rev-vdW-DF2//r²SCAN+rVV10 gives the reaction O-SiH2(NEt2)* + N2H4 → O-SiH2(NHNH2)* + HNEt2 (co-reactant's ligand exchange; following O-H* + SiH2(NEt2)2 → O-SiH2(NEt2)* + HNEt2; the grafted Si is bonded to one O of the surface) on (101)-oriented alpha-cristobalite SiO2 with a silanol number of 4.9 OH/nm2 (all single silanols) (1.63 nm² cell) (remark: r2SCAN+rVV10 missed its lab check on barriers; a higher saddle may lie on the way; the by-product is still bonded) an activation barrier for the reverse reaction, starting from the adsorbed products of 0.02 eV.
r2SCAN meta-GGA gives V_O defect in the interface region of a-HfO2 on a-SiO2 (5.6 Å into the amorphous HfO2 from interface 2, total charge +1, reaction: H in the O vacancy → the vacancy + H on a nearby anion) (remark: one path at one site in one model; the products have a lower arrangement; not checked against measurements) an energy of the transition state relative to the final state of 0.47 eV and an energy difference between final and initial states, E_f − Ei of 2.67 eV.
HISS gives an O vacancy near the interface of Al-doped HfO2/SiO2 on Si(001) (0.2 Å into the amorphous HfO2 from interface 3, the second interface of SiO2 with HfO2, total charge +1, reaction: H in the O vacancy → the vacancy + H on a nearby anion) (remark: one path at one site in one model; an end point may not be fully relaxed; more than one step, with one saddle converged; the path dips below its end; the products have a lower arrangement; not checked against measurements) an energy of the transition state relative to the final state of 0.47 eV.
RPBE//r²SCAN+rVV10 gives the reaction AsH2* + H* → AsH* + H2(g) (elimination from an adsorbed fragment; the group's H leaves with the other site's H) at two bonded surface atoms (Ge-AsH2 and Ge-H) on otherwise H-terminated Si(110) (1.25 nm² cell) (remark: not checked against measurements; the path's product lies well above the lowest) an activation barrier for the reverse reaction, starting from the adsorbed products of 0.06 eV.
r2SCAN meta-GGA gives an As_2O≡Ga• centre near the interface of Al2O3 on cation-terminated In0.5Ga0.5As(001) (0.5 Å into the In0.5Ga0.5As from interface 1, the upper cation-terminated (001) face of In0.5Ga0.5As against Al2O3, total charge 0, reaction: Ga-H + H2O → Ga-OH + H2) (remark: one path at one site in one model; the products have a lower arrangement; not checked against measurements) an energy of the transition state relative to the final state of 1.17 eV and an energy difference between final and initial states, E_f − Ei of 0.00 eV.